Computed values

Within LDA, wurtzite-type AlN with lithium substituted on 8.33% and phosphorus on 8.33% of the cation sites (zero stress, one Al40Li4P4N48 SQS supercell, coherent switching path through the planar layered-hexagonal structure) (remark: the same calculation in r2SCAN+rVV10 missed its lab check; real films switch at far lower fields) is found to have an Ec,int from the path's maximum slope, forward direction of 19.4 MV/cm and an intrinsic coercive field from max. dE/dP along the path, backward switching of 18.6 MV/cm. Within PBEsol, diffusion of the pair of substitutional Al and a vacancy on Si sites along the (112)[1-10] symmetric tilt grain boundary in C11b MoSi2 (remark: not checked against measurements) is found to have a migration energy along [1-10] of 1.96 eV, a migration energy along [11-1] of 2.90 eV, an excess migration barrier over bulk for the easiest direction of 1.34 eV and a migration barrier in the easiest direction minus the bulk's, plus the segregation energy of -0.80 eV. Within RPBE//rev-vdW-DF2, the reaction Al(iPr-amd)(CH3)2* → Al(iPr-amd)(CH3)* + CH3* on Al/Cu-terminated η2-CuAl(001) (axes b < c < a) (iPr-amd: N,N'-diisopropylacetamidinate) (remark: the reactant is unbound in this method, so this means little; the top lies below the separated reactants or products) is found to have an ETS − EIS, with the adsorbed reactant as initial state of -0.33 eV. C on Al's site next to La on Al's site in alpha-Al2O3 (R-3c) (in its lowest form at each charge) was studied in DD-r2SCAN (remark: not checked against measurements), where its relaxation volume in charge state +2 with the Fermi level at the valence band maximum equals 19.0 Å^3 and its charge-state +2 relaxation volume, Fermi level pinned to the conduction band edge equals 35.1 Å^3. InGaZnO4 (R3m) with Si on 4% of the Zn sites (4.9×10²⁰ cm⁻³) (crystal with Ga and Zn in separate layers, periodic array of neutral dopants, at the undoped r2SCAN lattice, site symmetry m, no spin-orbit coupling) was studied in TASK on r2SCAN geometries (remark: not checked against measurements), where its free electrons per dopant equals 2. An O atom (of a hydroxyl; neighbours Zn at 2.11 Å (which has 5 O), Zn at 2.13 Å (4 O), In at 2.32 Å (5 O); H at 0.989 Å; 0.99 Å from the defect) at interstitial H (charge +1; as a hydroxyl; nearest metals Zn at 2.4 Å, Zn at 2.5 Å, Zn at 2.6 Å, In at 2.7 Å and Zn at 3.0 Å) in a-InZnO (In:Zn = 1:2) (broadened by 1 eV, energy scale aligned to the experimental peak of ZnO) was studied in r2SCAN with half a core hole (remark: not checked against measurements; a learned potential made the glass), where its σ_peak of the O K-edge absorption (single peak) equals 1.93 Mb. The reaction O-H* + GaMe3 → O-GaMe2* + CH4 (first ligand exchange) on a-InGaZnO4 (6.9 OH/nm²) (1.16 nm² supercell) was studied in HSE06-D3(BJ)//r2SCAN+rVV10 (remark: one patch of a glass that a learned potential made), where its vacuum-aligned lowest empty level of the slab after reaction and purge of any gaseous product equals -3.87 eV. Within harmonic transition-state theory on RPBE//rev-vdW-DF2, the reaction NiCp(NO)* → Ni(NO)* + (Cp)* on Ni-terminated δ-Ni2Si(100) (axes b < a < c) precovered with 5.7 CH3 per nm² (1.05 nm² cell) (remark: the layer rearranges into a higher form than its reference, and a lower one may exist; may be too fast, as any rise to the separated fragments isn't counted; the reactant is unbound in this method, so this means little) is found to have a log10(k1/s⁻¹), forward step, T = 200 °C of -1.9, a log10(k1/s⁻¹), forward step, T = 300 °C of 0.9 and a log10(k1/s⁻¹), forward step, T = 400 °C of 2.9.